Computed values

Within DFT (PBEsol), monoclinic Li2MgSiS2Se2 [C2, no. 5] is found to have an effective mass of electrons of 0.28 m0.
rhombohedral AuCa2O2Cl [R-3m, no. 166] (+2% biaxial (0001) strain at constant perpendicular cell length) was studied in HSE06 hybrid DFT, where its effective mass of electrons equals 0.55 m0.
Within r2SCAN+rVV10, CuFeBr2I2 [P1] (-1% biaxial strain in the (010) plane) is found to have an effective mass of electrons of 4.40 m0.
orthorhombic CS2 [Pnma, no. 62] was studied in r2SCAN+rVV10 (remark: doubtful), where its effective mass of electrons equals 1.62 m0.
Within r2SCAN+D3(BJ), hexagonal close-packed Ar is found to have an effective mass of electrons of 0.57 m0. In experiments on Ar (solid, Fm-3m), the electron mass is 0.5 m_e (from Wannier series of Xe impurity, impurity exciton spectra).
orthorhombic PbClI [Pnma, no. 62] was studied in optB88-vdW, where its effective mass of electrons equals 0.39 m0.
Within r2SCAN+D3(BJ), tetragonal Al4GaP2As3 [I-4m2, no. 119] (remark: doubtful) is found to have an effective mass of electrons of 0.33 m0.
Within AK13, orthorhombic Ca2GeAs2 [Cmc21, no. 36] is found to have an effective mass of electrons of 0.38 m0.